crystal	case	method	remark	longest intra-adsorbate C-N bond length [Å]	intra-adsorbate N–N bond length [Å]
(CH3)2NNH2 adsorbed on Ir(111) precovered with 3.1 acac per nm²	1.61 nm² cell, acac: acetylacetonate	rev-vdW-DF2	the layer has a lower arrangement that the search missed; the search may have missed a lower arrangement of the layer	1.46	1.43